Relaxed structures from a DFT study of the reaction HCl* → Cl* + H* on Si-terminated NbSi2(10-12) precovered with 13.7 O per nm²

They can include metastable forms and reference structures, such as a clean host or a free molecule. Learned potentials proposed many of the starting structures, and made any amorphous part.

A slab (Nb27O21Si60), relaxed in rev-vdW-DF2 with the first 45 atoms held:
108
Lattice="14.3393 0 0 -4.658 10.7008 0 0 0 22.5" pbc="T T F"
Si 10.837 1.617 6
Si 6.56 2.243 6.037
Si -0.275 5.184 6
Si 9.787 5.81 6.037
Si 2.952 8.751 6
Si -1.325 9.377 6.037
Si 13.782 0.504 6.487
Si 2.67 4.071 6.487
Si 5.897 7.638 6.487
Nb 8.364 0.541 6.881
Si 4.105 1.081 6.863
Nb 11.592 4.108 6.881
Si 7.332 4.648 6.863
Nb 0.479 7.674 6.881
Si 10.559 8.215 6.863
Nb 0.284 2.986 7.313
Nb 3.511 6.553 7.313
Nb 6.738 10.12 7.313
Nb 1.702 0.082 7.744
Nb 4.929 3.648 7.744
Nb 8.156 7.215 7.744
Si 9.119 3.031 7.763
Si -1.993 6.598 7.763
Si 1.234 10.165 7.763
Si 12.238 1.901 8.138
Si 1.126 5.468 8.138
Si 4.353 9.035 8.138
Si 6.803 2.023 8.588
Si 2.526 2.649 8.626
Si 10.03 5.59 8.588
Si 5.753 6.216 8.626
Si -1.082 9.157 8.588
Si 8.981 9.783 8.626
Si 9.748 0.911 9.076
Si -1.364 4.478 9.076
Si 1.863 8.045 9.076
Nb 4.331 0.947 9.47
Si 0.071 1.487 9.451
Nb 7.558 4.514 9.47
Si 3.298 5.054 9.451
Nb 10.785 8.081 9.47
Si 6.525 8.621 9.451
Nb 10.589 3.393 9.901
Nb -0.523 6.96 9.901
Nb 2.704 10.526 9.901
Nb 11.972 0.453 10.31
Si 5.057 3.433 10.306
Nb 0.865 4.046 10.308
Si 8.281 7.001 10.311
Nb 4.092 7.633 10.334
Si -2.831 10.571 10.318
Si 8.25 2.301 10.708
Si 11.416 5.886 10.694
Si 0.378 9.46 10.684
Si 12.818 2.919 11.221
Si 1.704 6.53 11.24
Si 2.732 2.462 11.275
Si 5.963 6.04 11.262
Si 9.207 9.599 11.287
Si 4.93 10.125 11.355
Si 5.733 1.242 11.58
Si 8.951 4.769 11.655
Si -2.15 8.349 11.65
Si -0.846 5.317 11.912
Nb 0.333 1.287 12.041
Si 10.448 1.926 11.962
Nb 3.562 4.847 12.027
Nb 6.792 8.424 12.025
Si 2.461 9.148 12.117
Nb 3.36 0.175 12.373
Nb 6.54 3.764 12.384
Nb 9.786 7.306 12.378
Nb 7.972 0.985 12.93
Nb 11.179 4.455 12.894
Nb 0.1 8.113 12.881
O 4.781 3.667 13.441
O 1.57 0.133 13.464
O 8.01 7.268 13.456
O 0.384 2.908 13.763
O 3.576 6.427 13.75
O 6.815 10.058 13.835
Si 12.859 0.343 13.947
Si 13.028 2.971 13.868
Si 1.781 3.884 13.894
Si 1.891 6.572 13.88
Si 4.956 7.409 13.85
Si 5.149 10.017 13.931
Si 5.722 0.391 14.014
Si 3.964 2.302 14.018
O 7.63 2.767 14.037
Si 7.175 5.917 13.984
O 10.883 6.229 14.029
Si -3.937 9.498 14.008
O -0.046 9.858 13.954
Si -2.396 7.457 14.108
Si 8.773 3.894 14.308
O -0.862 7.083 14.377
O 9.144 0.651 14.548
O 10.293 3.618 14.625
O 12.541 1.709 14.836
O 1.381 5.252 14.753
O 5.882 6.45 14.826
O 4.569 8.73 14.776
O 2.706 2.913 14.877
O 9.142 10.055 14.887
O 5.058 1.538 15.015
O -2.902 8.698 15.042
O 8.159 5.174 15.096
